Calculated properties

According to HSE06, Hf$_{3}$Ge$_{3}$N$_{8}$ in #166 ((11$\bar{2}$0)-plane biaxial strain: +3%) has a theoretical band-gap energy of 2.24 eV. According to SOGGA11-X, MgV$_{2}$S$_{6}$ in #12 ((001)-plane biaxial strain: -3%) has a theoretical band-gap energy of 3.13 eV. According to HSE06, hafnium oxide in #31 has a theoretical band-gap energy of 5.47 eV. Experiment gives HfO2 (phase not stated) a band gap of 5.5 eV (bulk). According to HSE06, Si$_{3}$Sb$_{4}$ in #176 has a theoretical band-gap energy of 0.00 eV.